| Crystal | Symmetry | System | Functional | Remark | Electron affinity [eV] |
|---|---|---|---|---|---|
| (010)-oriented Ga$_{2}$AlP$_{2}$Sb surface | Cm, no. 8 | 6.0 Å film | HSE | - | 4.75 |
| (010)-oriented ordered PbSe$_{0.5}$Te$_{0.5}$ surface | C2/m, no. 12 | 11.1 Å film | r²SCAN | - | 4.18 |
| (010)-oriented In$_{2}$F$_{3}$ surface | C2/m, no. 12 | 6.5 Å film | r²SCAN | - | 3.91 |
| Hf3SnSe8 | P2/m | sheet, 2 layers | HSE06+D3 | - | 5.70 |
| Pb3Sn2Se5 | Immm | (010) surface, 9.1 Å film | GAM | - | 3.54 |
| BaSrSeTe | R3m | (11-20) surface, 4.6 Å film | WC | - | 2.04 |
| (11-20)-oriented AlGeP surface | P3m1, no. 156 | 7.8 Å film | DFT-LDA | - | 4.63 |
| K$_{2}$CuO$_{2}$ | - | film, in (110) orientation,, about 11 Å thick (on the ordered crystal's own axes), with Hg for the outermost Cu | r²SCAN | - | 3.60 |
| (100)-oriented ordered In$_{0.4}$Ga$_{0.6}$As$_{0.6}$Sb$_{0.4}$ surface | Imm2, no. 44 | 4.2 Å film | DFT-LDA | - | 3.92 |
| (100)-oriented CsHg$_{2}$InSe$_{4}$ surface | I222, no. 23 | 13.7 Å film | SOGGA | - | 3.52 |
| (11-20)-oriented Ca$_{2}$AgAuAs$_{2}$ surface | P-6m2, no. 187 | 8.8 Å film | rev-vdW-DF2 | - | 3.90 |
| (001)-oriented KNaZnO$_{2}$ surface | C2/c, no. 15 | 4.4 Å film | GGA-PBEsol | - | 1.85 |
| MgHgSe2 | Pna21 | (100) surface, 7.4 Å film | TM | - | 4.16 |
| (11-20)-oriented ordered Cd$_{0.4}$Zn$_{0.6}$S$_{0.4}$Se$_{0.6}$ surface | R3m, no. 160 | 8.0 Å film | BEEF-vdW | - | 4.31 |
| HfSn$_{2}$S$_{2}$Se$_{4}$ | - | neutral v$_{\mathrm{Se}}$ defect (next to 2 Hf and 1 Sn) in a sheet, 27-atom cell | HISS | doubtful | 5.14 |
| CaGe2As2 | R-3m | sheet, 2 layers | r2SCAN+rVV10 | - | 3.74 |